| Compound | Case | Theory | Remark | Result |
|---|---|---|---|---|
| dried amorphous SiO2, with strained, exposed Si and 1.4 free OH per nm² | surface O atom (bonded to H and Si, and to Hf of the adsorbate; 0.2 Å below the adsorbate-free surface's top heavy atom) beside intact adsorbed HfF4, coverage 0.69 per nm² | PBEsol ΔSCF on r²SCAN+rVV10 geometries | its lab check passed, but had no case like this; one small patch, and a learned potential made the glass; the surface is metastable, as it has a lower form; partly dissociated, with a bond stretched by over 18%; at best metastable, as a reacted form is lower | BE(O 1s) relative to E_vac of the surface prior to adsorption (single-line experimental calibration) 539.70 eV; XPS chemical shift of O 1s from the substrate component 1.53 eV |
| hydroxylated monoclinic HfO2(-111) surface (2.3 terminal OH/nm², 2.3 bridging OH/nm²) | surface O atom (bonded to H and Hf, and to Al of the adsorbate; accepting an H bond from O; level with the adsorbate-free surface's top heavy atom) beside intact adsorbed AlMe2(OiPr), surface concentration Γ = 0.76 nm⁻² | PBEsol ΔSCF on r²SCAN+rVV10 geometries | its lab check passed, but had no case like this | BE(O 1s) relative to E_vac of the surface prior to adsorption (single-line experimental calibration) 537.36 eV; XPS chemical shift of O 1s from the substrate component 2.02 eV |
| hydroxylated α-Al2O3(1-102), with 4.1 terminal OH and 4.1 bridging OH per nm² | surface O atom (bonded to H and 3 Al; donating an H bond to O; 1.3 Å below the surface's top heavy atom; one of 5 alike) | HSE06 ΔSCF on r²SCAN+rVV10 geometries | - | O 1s binding energy (referenced to the vacuum level, calibrated to one measured line) 537.20 eV; XPS chemical shift of O 1s from the substrate component 1.44 eV |